Simulation summary

r2SCAN+rVV10 gives the (103) surface of LiMgCdAlTe4 [I-4, No. 82] a surface formation energy of 0.54 J/m2.
r2SCAN meta-GGA predicts that the (110) surface of TlAuSe [Cmcm] has a surface formation energy of 0.14 J/m2.
r2SCAN+U predicts that the (010) surface of BeV2O4 [P21/c, No. 14] has a surface formation energy of 1.84 J/m2.
r2SCAN meta-GGA gives the (112) surface of CuNiMn2S4 [I-42m, No. 121] a surface formation energy of 0.61 J/m2.
r2SCAN meta-GGA gives the (100) surface of CsRbCuAs [Pmn21] a surface formation energy of 0.15 J/m2.
r2SCAN meta-GGA gives the (10-11) surface of Zr2PbN [P63/mmc] a surface formation energy of 1.27 J/m2.
r2SCAN meta-GGA predicts that the (310) surface of Fe9Ga [P4/m] has a surface formation energy of 2.37 J/m2.
r2SCAN meta-GGA gives the (201) surface of Li2Ta5Ru3Ir3Al2Sn3 [C2] (remark: may be polar) a surface formation energy of 2.29 J/m2.
r2SCAN+rVV10 gives the (101) surface of LiGdHg10Se4S8 [P1, No. 1] a surface formation energy of 0.37 J/m2.
r2SCAN+rVV10 gives the (100) surface of PtSiS [P213, No. 198] a surface formation energy of 1.53 J/m2.
r2SCAN+rVV10 predicts that the (0001) surface of CsSiF5 [R3m] has a surface formation energy of 0.06 J/m2.
r2SCAN meta-GGA predicts that the (301) surface of Sc2Hf5Nb3C10 [C2/m] has a surface formation energy of 1.69 J/m2.
r2SCAN meta-GGA gives the (100) surface of LaCeN3 [Cmcm, No. 63] a surface formation energy of 0.80 J/m2.
r2SCAN+rVV10 predicts that the (010) surface of lanthanum niobate [P2/c, No. 13] has a surface formation energy of 0.84 J/m2.
r2SCAN meta-GGA predicts that the (100) surface of Ta2Au6Al [Fmmm, No. 69] has a surface formation energy of 1.21 J/m2.
r2SCAN meta-GGA gives the (11-20) surface of C40 vanadium disilicide a surface formation energy of 2.22 J/m2.
r2SCAN meta-GGA predicts that the (01-12) surface of alpha-rhodium(III) oxide has a surface formation energy of 1.59 J/m2.
r2SCAN meta-GGA predicts that the (010) surface of Ru2TaWO8 [Imm2] has a surface formation energy of 1.01 J/m2.
r2SCAN meta-GGA predicts that the (001) surface of WMo2Ni3Pd3 [Pbcm, No. 57] (non-spin-polarized) has a surface formation energy of 2.05 J/m2.
r2SCAN meta-GGA gives the (10-12) surface of NaHfS2 [P63/mmc, No. 194] a surface formation energy of 0.60 J/m2.
r2SCAN meta-GGA predicts that the (100) surface of Co5Pt4Ga3 [C2/m] has a surface formation energy of 1.24 J/m2.
r2SCAN meta-GGA predicts that the (31-1) surface of FeSi [C2/m] has a surface formation energy of 1.94 J/m2.
r2SCAN meta-GGA gives the (10-1) surface of Rb2HgH4 [P21/m, No. 11] a surface formation energy of 0.11 J/m2.
r2SCAN meta-GGA gives the (31-1) surface of Th2ZrO6 [C2/c, No. 15] a surface formation energy of 1.02 J/m2.
r2SCAN meta-GGA predicts that the (113) surface of ZrTi2O6 [P1, No. 1] has a surface formation energy of 1.18 J/m2.
r2SCAN meta-GGA gives the (20-25) surface of TlBa2NbO6 [R-3, No. 148] a surface formation energy of 1.05 J/m2.
r2SCAN+U gives the (14-50) surface of manganese gallate [R-3, No. 148] a surface formation energy of 1.24 J/m2.
r2SCAN meta-GGA predicts that the (001) surface of Y4WN4 [P4/nmm, No. 129] has a surface formation energy of 1.15 J/m2.
r2SCAN meta-GGA gives the (331) surface of Ru2TaSi [Fm-3m, No. 225] a surface formation energy of 1.78 J/m2.
r2SCAN meta-GGA predicts that the (101) surface of Ta7WSi16 [P222, No. 16] has a surface formation energy of 1.75 J/m2.
r2SCAN+rVV10 predicts that the (130) surface of CsYCdSe3 [Cmcm, No. 63] has a surface formation energy of 0.43 J/m2.
r2SCAN meta-GGA gives the (021) surface of Ca3Dy2O6 [C2/m, No. 12] a surface formation energy of 0.99 J/m2.